Crystal  Space group  System  Theory  Result
CoRhHfSc(110)  F-43m, cubic  t_film = 11.2 Å  optB86b-vdW  DOS within ~0.2 eV of EF 0.621 states/eV per atom; near-EF spin polarization -1.98 %; largest on-site spin moment 0.186 μ_B
GaZnAu2Sr  I-4m2, tetragonal  -  GGA-PBEsol  DOS within ~0.2 eV of EF 0.463 states/eV per atom; G_VRH 16.06 GPa; VRH-averaged elastic modulus E 45.04 GPa; second-order elastic constant C11 90.41 GPa; second-order elastic constant C12 62.52 GPa; second-order elastic constant C13 73.67 GPa